Calculated properties

- alpha-Sn: WC DOS within ~0.2 eV of E$_{F}$ 0.069 states/eV per atom
- TaVCSn in No. 25, lattice parameters set to GeVCSn values: LAK DOS within ~0.2 eV of E$_{F}$ 0.684 states/eV per atom, mean carrier speed at the Fermi energy 1.924 10⁵ m/s